Simulation summary

Cs$_{2}$Au$_{2}$Se$_{3}$ in C2/c, no. 15 | r2SCAN with spin–orbit coupling | spin-orbit-induced spin splitting in the valence band: 0.00 meV | valence-band spin-splitting coefficient α: 0.00 eV Å | spin-splitting energy ΔE (CB): 0.00 meV | spin-splitting coefficient α for conduction electrons: 0.00 eV Å
Na$_{3}$PtSc$_{3}$O$_{8}$ in R$\bar{3}$m, no. 166 | r2SCAN with spin–orbit coupling | spin-orbit-induced spin splitting in the valence band: 0.00 meV | valence-band spin-splitting coefficient α: 0.00 eV Å | spin-splitting energy ΔE (CB): 0.00 meV | spin-splitting coefficient α for conduction electrons: 0.00 eV Å
Ca2ZnMoO6 in R3 | r2SCAN with spin–orbit coupling | spin-orbit-induced spin splitting in the valence band: 0.00 meV | spin-splitting energy ΔE (CB): 6 meV | spin-splitting coefficient α for conduction electrons: 0.11 eV Å
Pb$_{4}$VO$_{5}$(BO$_{3}$) in P2$_{1}$/c, no. 14 | r2SCAN with spin–orbit coupling | spin-orbit-induced spin splitting in the valence band: 0.00 meV | valence-band spin-splitting coefficient α: 0.00 eV Å | spin-splitting energy ΔE (CB): 0.00 meV | spin-splitting coefficient α for conduction electrons: 0.00 eV Å
NH4Ge3O4(BO4) in P-1 | r2SCAN with spin–orbit coupling | spin-orbit-induced spin splitting in the valence band: 0.00 meV | valence-band spin-splitting coefficient α: 0.00 eV Å | spin-splitting energy ΔE (CB): 0.00 meV | spin-splitting coefficient α for conduction electrons: 0.00 eV Å
InAt in Cmcm, no. 63 | r2SCAN with spin–orbit coupling | spin-orbit-induced spin splitting in the valence band: 0.00 meV | valence-band spin-splitting coefficient α: 0.00 eV Å | spin-splitting energy ΔE (CB): 0.00 meV | spin-splitting coefficient α for conduction electrons: 0.00 eV Å
C$_{3}$H$_{10}$Cl$_{2}$N$_{2}$ in P2$_{1}$/c, no. 14 | r2SCAN with spin–orbit coupling | spin-orbit-induced spin splitting in the valence band: 0.00 meV | valence-band spin-splitting coefficient α: 0.00 eV Å | spin-splitting energy ΔE (CB): 0.00 meV | spin-splitting coefficient α for conduction electrons: 0.00 eV Å
K$_{2}$(H$_{3}$PO$_{4}$)(SeO$_{4}$) in Pc, no. 7 | r2SCAN with spin–orbit coupling | spin-orbit-induced spin splitting in the valence band: 0.00 meV | spin-splitting energy ΔE (CB): 0.00 meV
BaSnGe$_{3}$O$_{9}$ in P$\bar{6}$c2, no. 188 | r2SCAN with spin–orbit coupling | spin-orbit-induced spin splitting in the valence band: 7 meV | spin-splitting energy ΔE (CB): 0.00 meV
NaAs4O6At in P6/mmm | r2SCAN with spin–orbit coupling | spin-orbit-induced spin splitting in the valence band: 0.00 meV | valence-band spin-splitting coefficient α: 0.00 eV Å | spin-splitting energy ΔE (CB): 0.00 meV | spin-splitting coefficient α for conduction electrons: 0.00 eV Å
C6H16GaNO in P21 | r2SCAN with spin–orbit coupling | spin-orbit-induced spin splitting in the valence band: 1 meV | spin-splitting energy ΔE (CB): 0.00 meV
GaZrBr7 in Pc | r2SCAN with spin–orbit coupling | spin-orbit-induced spin splitting in the valence band: 43 meV | valence-band spin-splitting coefficient α: 0.22 eV Å | spin-splitting energy ΔE (CB): 0.00 meV | spin-splitting coefficient α for conduction electrons: 0.11 eV Å